| compound | space group | system | functional | remark | result |
|---|---|---|---|---|---|
| Se3Te3TiZr2 | P3m1 | - | rVV10 | - | density of states within about 0.2 eV of the Fermi energy 0.328 states/eV per atom; VRH shear modulus G 20.10 GPa; VRH-averaged elastic modulus E 49.88 GPa; C11 83.90 GPa; C12 19.76 GPa; C13 13.91 GPa |
| cerium oxyselenide | P-3m1 | - | AM05+U | - | density of states within about 0.2 eV of the Fermi energy 2.364 states/eV per atom; spin polarisation near the Fermi level 91.17 %; largest single-site spin moment (m_max) 0.868 μ_B |
| intermetallic Ti2NiAg | Fm-3m | constrained to the Sc2NiAg lattice | LDA | - | density of states within about 0.2 eV of the Fermi energy 1.927 states/eV per atom; Fermi velocity averaged over the Fermi surface 1.983 10⁵ m/s; largest single-site spin moment (m_max) 0.000 μ_B |
| CaTaN2 (calcium tantalum nitride) | R-3m | - | LDA | - | density of states within about 0.2 eV of the Fermi energy 0.333 states/eV per atom; Fermi velocity averaged over the Fermi surface 5.807 10⁵ m/s |
| Pt2S4Te2Zr | P3m1 | - | LDA | - | density of states within about 0.2 eV of the Fermi energy 0.244 states/eV per atom |
| ordered Ga0.25In0.75As | P-3m1 | strained +4.5% in shear between [1-100] and [0001] | GGA-PBEsol | doubtful | density of states within about 0.2 eV of the Fermi energy 0.421 states/eV per atom |
| intermetallic MgTiGa2 | P4/mmm | uniaxially strained by +0.8% along [001] | r²SCAN | - | density of states within about 0.2 eV of the Fermi energy 0.344 states/eV per atom; Fermi velocity averaged over the Fermi surface 5.653 10⁵ m/s; strain energy per atom 0.522 meV atom⁻¹; uniaxial stress σ (positive in tension) 1.257 GPa |
| Cu7In | Fm-3m | - | GGA-PBEsol | - | density of states within about 0.2 eV of the Fermi energy 0.243 states/eV per atom |
| Al | Cmcm | - | GGA-PBEsol | - | density of states within about 0.2 eV of the Fermi energy 0.397 states/eV per atom; Fermi velocity averaged over the Fermi surface 12.96 10⁵ m/s |
| intermetallic PtRh2Ga | Cmmm | - | HSE03 | - | density of states within about 0.2 eV of the Fermi energy 0.613 states/eV per atom; Fermi velocity averaged over the Fermi surface 5.243 10⁵ m/s |
| intermetallic HfTi3Mo2Pt2 | I4mm | - | vdW-DF2 | - | density of states within about 0.2 eV of the Fermi energy 0.694 states/eV per atom |
| intermetallic MoAl | P4/nmm | - | r²SCAN | - | density of states within about 0.2 eV of the Fermi energy 0.447 states/eV per atom; Fermi velocity averaged over the Fermi surface 4.925 10⁵ m/s; direction-averaged ω_p 4.607 eV; intraband plasma frequency ω_p (E ∥ ab) 5.082 eV; c-axis unscreened plasma energy 3.468 eV; orientationally averaged ρλ figure of merit 12.99 10⁻¹⁶ Ω m² |